interstitial Cl in non-crystalline InGaZnO4, site-averaged, E_F at the CBM, relative to ½Cl2 by HSE06 (remark: a learned potential made the glass; not checked against measurements) → formation energy (charge -1) -0.68 eV
diamond cubic Si, strontium at a substitutional site by G0W0 from r2SCAN + r2SCAN relaxation energies (remark: not converged with the cell's size; a charge may not be stable; not checked against measurements) → transition level above valence band (+2/+1) 0.06 eV, transition level above valence band (+1/0) 0.62 eV, transition level above valence band (0/-1) 0.92 eV; vs expt.: Si (Fd-3m): defect level below the conduction band = 0.28 eV (for Sr, donor)
carbon-doped GaAs (F-43m) with a dopant concentration of 8.1×10²⁰ atoms/cm³ (3.7% of the arsenic replaced), periodic dopants in the neutral charge state, lattice vectors of the r2SCAN-relaxed undoped host, spin-orbit effects omitted by LAK on r2SCAN geometries (remark: the same calculation in HSE06 missed its lab check) → rise of the absorption edge (undoped host with as many holes in rigid bands) 0.454 eV, optical effective mass (undoped host with as many holes in rigid bands) 0.431 m_e, unscreened plasma energy (undoped host with as many holes in rigid bands) 1.61 eV
MeCHO adsorbed on amorphous SiO2 with 4.1 F per nm², coverage 0.69 per nm², reacted: its O on 1 Si, 1 of its C on 1 O, inserted into a surface bond, and in the surface 1 Si-O bond opened by HSE06-D3//r2SCAN+rVV10 (remark: not checked against measurements; one small patch, and a learned potential made the glass; the surface is metastable, as it has a lower form; other products may be lower) → reactive adsorption energy from the gas (negative if exothermic) -1.22 eV
GaMe3 adsorbed on fluorinated rutile TiO2(110), with 5.2 terminal F and 5.2 bridging F per nm², coverage 0.87 per nm², intact by r2SCAN+rVV10 (remark: the gap nearly closes, so it's sensitive to the cell and method; the surface is metastable, as it has a lower form; at best metastable, as a reacted form is lower in r2SCAN+rVV10) → net Bader charge on the adsorbate 0.18 e, vacuum level shift on adsorption -0.51 eV
amorphous Ga-Zn oxide (Ga:Zn = 2:1), O atom (bonded to 2 Ga and 1 Zn; 3.79 Å from the defect) at interstitial H (charge +1; as a hydroxyl; nearest metals Ga at 2.4 Å, Ga at 2.5 Å, Zn at 2.8 Å, Zn at 2.9 Å and Zn at 3.3 Å) by r2SCAN (remark: not checked against measurements; a learned potential made the glass; includes a lasting rearrangement of the glass; without the cell's charged background, about 0.2 eV higher per unit of positive charge; with the core hole its sign may differ) → initial-state O 1s binding-energy shift (relative to its element's mean in the defect-free film) -0.30 eV, initial-state O 1s binding-energy shift (relative to the same atom without the defect) 0.25 eV
calcium-doped Hf0.5Zr0.5O2 in the polar Pca2_1 phase, Ca on 6.25% of cation sites with compensating V_O on 3.12% of O sites, ε_biax = -2%, (111) film, one Hf15Zr15Ca2O62 SQS, monodomain, axes: 1 long, 3 along P (P = 0 in fluorite) by r2SCAN+rVV10 (remark: not checked against measurements) → elastic constant C44 87 GPa, elastic constant C55 80 GPa, elastic constant C66 112 GPa
amorphous Ga-Zn-O with Ga:Zn = 5:1, O atom (neighbours Ga at 1.96 Å (which has 4 O), Ga at 1.96 Å (5 O), Ga at 2.01 Å (5 O), Ga at 2.12 Å (4 O); 2.38 Å from the defect) at an O vacancy (charge +1; the missing O was bonded to 2 Ga and 1 Zn; nearest metals Ga at 1.6 Å, Ga at 1.7 Å, Zn at 2.2 Å, Ga at 2.9 Å and Ga at 3.2 Å) by LAK on r2SCAN geometries (remark: a learned potential made the glass; this form is never the stable one in HSE06) → net s spin on the atom (in its PAW sphere) 0.017 electrons, net p spin on the atom (in its PAW sphere) 0.110 electrons
W(NtBu)2(NMe2)2 adsorbed on Si0.5Ge0.5(100)-(2×1), with one Cl on each dimer atom, molecular adsorption, coverage 0.41 nm⁻² by r2SCAN+rVV10 (remark: the gap nearly closes, so it's sensitive to the cell and method; one random arrangement of the alloy) → net Bader charge on the adsorbate 0.04 e, vacuum level shift on adsorption -0.12 eV
AlH2(Me-amd) on Rh(111), Me-amd: N,N'-dimethylacetamidinate by detailed balance with unit sticking on optB88-vdW//rev-vdW-DF2 (remark: the same calculation in rev-vdW-DF2 missed its lab check on binding energies; a bond is so stretched that an adsorbate may be little more than its pieces; some starts fell apart, so it may be short-lived) → log10 of the desorption rate constant in s⁻¹ (200 °C) -20.4, log10 of the desorption rate constant in s⁻¹ (300 °C) -14.0, log10 of the desorption rate constant in s⁻¹ (400 °C) -9.5
amorphous HfO2 with 6.7 OH per 100 Å² of surface, (cyclopentadienyl)tris(dimethylamido)hafnium adsorbed on a full inhibitor layer of pyrrole (bound by pyrrole + OH* → C4H4N* + H2O; 3.3 per nm²), in-plane cell area 1.19 nm², pressure of the gas 10 Pa by transition-state theory on ωB97M-V//r2SCAN+rVV10 (remark: not checked against measurements; one patch of a glass that a learned potential made; with estimated vibrations) → log10 of the equilibrium fractional coverage by the intact molecule, ignoring reactions (250 °C) -4.8
cubic La4CoCd in F-43m, cubic, geometry optimized at the r²SCAN level by PBEsol + Boltzmann transport with a constant mean free path (remark: the same calculation in r2SCAN missed its lab check) → ordinary weak-field Hall coefficient at 295 K (negative if electron-like) -11.3 ×10⁻¹⁰ m³/C